At the DFT-PBE level, YGdO3 (yttrium gadolinium oxide) (P3m1) shows a computed VBM–CBM gap of 3.33 eV. At the PBE0 level, ScCu2InO4 (scandium copper indium oxide) (C2/m) ((010) biaxial strain, ε = +3%) shows a computed VBM–CBM gap of 3.01 eV. At the DFT-PBEsol level, Sb4Bi3Cl3 (C2/m) shows a computed VBM–CBM gap of 0.00 eV. According to optB88-vdW, Sn2SSe3 (P3m1) has a computed VBM–CBM gap of 0.48 eV. At the DFT (LDA) level, MoW2GeSi5 (Cm) shows a computed VBM–CBM gap of 0.00 eV. According to WC, GeSnO3 (Pm-3m) (in the GeTiO3 lattice) has a computed VBM–CBM gap of 2.00 eV. At the GW (G0W0 from PBE) level, wurtzite AlN (P63mc) shows a computed VBM–CBM gap of 5.79 eV. As measured, it has a band gap of 6.2 eV (adamantine, 300 K). At the DFT (LDA) level, InB7N8 (Cmm2) shows a computed VBM–CBM gap of 2.50 eV.